Al2RuFeO6 (C2/m) | PBE | electronic density of states near the Fermi level (within about 0.2 eV): 0.583 states/eV per atom | spin polarisation near the Fermi level: -18.73 % | largest local spin magnetic moment μ_spin: 2.912 Bohr magnetons
MnVP (P4/nmm), +3% (110) biaxial strain, out-of-plane dimension fixed | PBEsol (remark: doubtful) | electronic density of states near the Fermi level (within about 0.2 eV): 0.846 states/eV per atom | spin polarisation near the Fermi level: -28.81 % | largest local spin magnetic moment μ_spin: 1.664 Bohr magnetons
A15 Mo3Ga (Pm-3n), +2.25% biaxial strain in the (001) plane | LAK | electronic density of states near the Fermi level (within about 0.2 eV): 0.448 states/eV per atom
SnAuNi2 (Cmcm), -1.2% [100] uniaxial strain | PBE | electronic density of states near the Fermi level (within about 0.2 eV): 0.542 states/eV per atom